First-principles data

- MnNiGe in #189: r2SCAN meta-GGA crystallographic density Dx 7.79 g/cm³, energy above the convex hull of competing phases -77 meV per atom, cohesive energy of the solid 4.25 eV/atom, N(EF) 0.47 per eV per atom
- WB₆O₁₂ in #148: r2SCAN meta-GGA crystallographic density Dx 2.91 g/cm³, energy above the convex hull of competing phases 58 meV per atom, cohesive energy of the solid 6.61 eV/atom
- K₂SrNi₄Ge₄ in #139: r2SCAN meta-GGA crystallographic density Dx 4.34 g/cm³, energy above the convex hull of competing phases 62 meV per atom, cohesive energy of the solid 3.74 eV/atom, N(EF) 0.51 per eV per atom
- NbRh₄Ga₃ in #47: r2SCAN meta-GGA crystallographic density Dx 10.41 g/cm³, energy above the convex hull of competing phases 106 meV per atom, cohesive energy of the solid 5.19 eV/atom, N(EF) 0.80 per eV per atom
- In₁₅IrV₁₅SbO₆₄ in #1: r2SCAN meta-GGA crystallographic density Dx 5.96 g/cm³, energy above the convex hull of competing phases 55 meV per atom, cohesive energy of the solid 5.26 eV/atom
- K₂ZnZrSe₃S in #8: r2SCAN meta-GGA crystallographic density Dx 4.05 g/cm³, energy above the convex hull of competing phases 28 meV per atom, cohesive energy of the solid 3.84 eV/atom
- diarsenic trisulfide in #227: r2SCAN+rVV10 crystallographic density Dx 2.56 g/cm³, energy above the convex hull of competing phases 102 meV per atom, cohesive energy of the solid 3.14 eV/atom; vs lab value: As4S6 (orpiment, P21/c): density 3.49 g/cm³ (specific gravity); As4S6 (phase not stated): cohesive energy 3.32 eV per atom (heats of formation)
- BaCo₃N₂ in #164: r2SCAN meta-GGA crystallographic density Dx 5.32 g/cm³, energy above the convex hull of competing phases 208 meV per atom, cohesive energy of the solid 4.43 eV/atom, N(EF) 0.63 per eV per atom
- Ta2ReB2 in Pmmn: GGA-PBEsol crystallographic density Dx 16.05 g/cm³, energy above the convex hull of competing phases 73 meV per atom, N(EF) 0.40 per eV per atom
- Zn2VF6 in P42/mnm: r2SCAN+U crystallographic density Dx 4.60 g/cm³, energy above the convex hull of competing phases 3 meV per atom
- Na₂ReO₄ in #139: r2SCAN meta-GGA crystallographic density Dx 5.61 g/cm³, energy above the convex hull of competing phases 59 meV per atom, cohesive energy of the solid 4.88 eV/atom, N(EF) 0.10 per eV per atom
- Y₃Ge₄ in #63: r2SCAN+rVV10 crystallographic density Dx 6.03 g/cm³, energy above the convex hull of competing phases -1 meV per atom, cohesive energy of the solid 5.08 eV/atom, N(EF) 0.28 per eV per atom
- MnMoN2 in Pbcm: r2SCAN meta-GGA crystallographic density Dx 7.39 g/cm³, energy above the convex hull of competing phases 11 meV per atom, cohesive energy of the solid 5.24 eV/atom
- Ra₄Sb₃ in #220: GGA-PBEsol crystallographic density Dx 7.03 g/cm³, energy above the convex hull of competing phases 32 meV per atom, N(EF) 1.29 per eV per atom
- LiBaSr₆Zn₂Ti₂N₉ in #129: r2SCAN meta-GGA crystallographic density Dx 4.59 g/cm³, energy above the convex hull of competing phases 73 meV per atom, cohesive energy of the solid 4.30 eV/atom, N(EF) 0.10 per eV per atom
- Sc4AsTe4 in I4/m: r2SCAN meta-GGA crystallographic density Dx 5.24 g/cm³, energy above the convex hull of competing phases 106 meV per atom, cohesive energy of the solid 4.50 eV/atom, N(EF) 0.36 per eV per atom
- Ba₂Sc₈Mg₆Zr₈PdC₁₁ in #166: r2SCAN meta-GGA crystallographic density Dx 4.28 g/cm³, energy above the convex hull of competing phases 39 meV per atom, cohesive energy of the solid 5.63 eV/atom, N(EF) 0.44 per eV per atom
- FeNiP6 in Pn-3: r2SCAN meta-GGA crystallographic density Dx 4.32 g/cm³, energy above the convex hull of competing phases -30 meV per atom, cohesive energy of the solid 4.12 eV/atom, N(EF) 0.02 per eV per atom
- MgIn₄Te₄ in #166: r2SCAN+rVV10 crystallographic density Dx 6.01 g/cm³, cohesive energy of the solid 2.95 eV/atom, N(EF) 0.216 per eV per atom
- InAl3O6 in R3: SCAN crystallographic density Dx 5.17 g/cm³
- Ge₃Sb₂O₉ in #176: r2SCAN meta-GGA crystallographic density Dx 4.73 g/cm³, energy above the convex hull of competing phases 23 meV per atom, cohesive energy of the solid 4.67 eV/atom
- Bi₁₉Sb₅Se₃₆ in #6, ISPIN = 1: r2SCAN+rVV10 crystallographic density Dx 7.02 g/cm³, cohesive energy of the solid 3.04 eV/atom
- In₂₉Ir₃O₄₈ in #148: HSE06 hybrid DFT crystallographic density Dx 7.57 g/cm³, energy above the convex hull of competing phases 11 meV per atom
- Zr₂NbSi₂ in #12: r2SCAN meta-GGA crystallographic density Dx 6.01 g/cm³, energy above the convex hull of competing phases 145 meV per atom, cohesive energy of the solid 6.19 eV/atom, N(EF) 0.37 per eV per atom
- Cd3ZnTe4 in P-43m: r2SCAN+rVV10 crystallographic density Dx 5.77 g/cm³, energy above the convex hull of competing phases 8 meV per atom, cohesive energy of the solid 2.47 eV/atom
- LiMgRhSi in #216: r2SCAN meta-GGA crystallographic density Dx 4.96 g/cm³, energy above the convex hull of competing phases 91 meV per atom, cohesive energy of the solid 3.88 eV/atom, N(EF) 0.40 per eV per atom
- Co₃Ga₄ in #38: r2SCAN meta-GGA crystallographic density Dx 8.52 g/cm³, energy above the convex hull of competing phases 47 meV per atom, cohesive energy of the solid 3.80 eV/atom, N(EF) 0.34 per eV per atom
- ZrAs3 in Pnma: r2SCAN+D4 crystallographic density Dx 6.36 g/cm³, energy above the convex hull of competing phases 52 meV per atom, N(EF) 0.16 per eV per atom
- La3ReO6Cl3 in P63/m: r2SCAN+rVV10 crystallographic density Dx 6.45 g/cm³, energy above the convex hull of competing phases -38 meV per atom, cohesive energy of the solid 6.28 eV/atom
- CsHf₄Nb₄Si₈Sb₄Te₄ in #65: r2SCAN+rVV10 crystallographic density Dx 7.25 g/cm³, energy above the convex hull of competing phases 24 meV per atom, cohesive energy of the solid 5.26 eV/atom, N(EF) 0.20 per eV per atom
- Al5AsP4 in Cmc21: r2SCAN+rVV10 crystallographic density Dx 2.65 g/cm³, energy above the convex hull of competing phases 7 meV per atom, cohesive energy of the solid 4.29 eV/atom
- ScHf₂N in #164: r2SCAN meta-GGA crystallographic density Dx 10.16 g/cm³, energy above the convex hull of competing phases 26 meV per atom, cohesive energy of the solid 6.46 eV/atom, N(EF) 0.44 per eV per atom